Computed values

LiAu2Ga (space group Fm-3m)
functional: DFT (r2SCAN)
formation energy: -0.42 eV/atom

LiMgSn4 (space group P4/mmm)
functional: DFT-PBE
formation energy: -0.12 eV/atom

SrGaAlO4 (space group P2_1)
functional: DFT (r2SCAN)
formation energy: -2.88 eV/atom

TaO2(ClO2) (space group P21)
functional: DFT-PBE
formation energy: -1.48 eV/atom

K3NaGe4 (space group Cmcm)
functional: DFT (r2SCAN)
formation energy: -0.25 eV/atom

SrY3Pt2As4 (space group R3m)
functional: DFT-PBEsol
formation energy: -1.28 eV/atom

palladium diarsenide (PdAs2) (space group C2/c)
functional: r2SCAN+rVV10
formation energy: -0.33 eV/atom

BaCd2 (space group Imma)
functional: DFT (r2SCAN)
formation energy: -0.38 eV/atom

Ra2TiO4 (space group C2/m)
functional: DFT (r2SCAN)
formation energy: -3.17 eV/atom

SrMgSbAs (space group P4/nmm)
functional: DFT (r2SCAN)
formation energy: -0.97 eV/atom

Nb3V2Ga3H (space group P6_3/mcm)
functional: DFT (r2SCAN)
formation energy: -0.39 eV/atom

LiCdBSe3 (space group Cc)
functional: r2SCAN+rVV10
formation energy: -0.63 eV/atom

Ni2GaSi3 (space group P-4m2)
functional: DFT (r2SCAN)
formation energy: -0.38 eV/atom

LaLuBiO2 (space group C2/m)
functional: r2SCAN+rVV10
formation energy: -2.93 eV/atom

H3B3O3 (space group R3)
functional: r2SCAN+rVV10
formation energy: -1.34 eV/atom
measured: H3B3O3 (boroxin): formation enthalpy = -1262 kJ/mol (298 K)

Rb3PdP (space group Cmcm)
functional: r2SCAN+rVV10
formation energy: -0.25 eV/atom

Rh2Se3 (space group Pbcn)
functional: DFT (r2SCAN)
formation energy: -0.51 eV/atom

Ca2Ti2P2H (space group I4/mmm)
functional: r2SCAN+rVV10
formation energy: -1.04 eV/atom

Cs3K4I (space group R-3m)
functional: DFT (r2SCAN)
formation energy: -0.38 eV/atom

NaAcTi2O6 (space group Amm2)
functional: rev-vdW-DF2
formation energy: -3.23 eV/atom

K2RuPbH6 (space group Fm-3m)
functional: r2SCAN+rVV10
formation energy: -0.11 eV/atom

Ga2Te11(NH2)2 (space group P1)
functional: r2SCAN+rVV10
formation energy: -0.22 eV/atom

LaN2 (space group C2/c)
functional: DFT (r2SCAN)
formation energy: -1.02 eV/atom

InHf4N3 (space group P63/mmc)
functional: DFT (r2SCAN)
formation energy: -1.52 eV/atom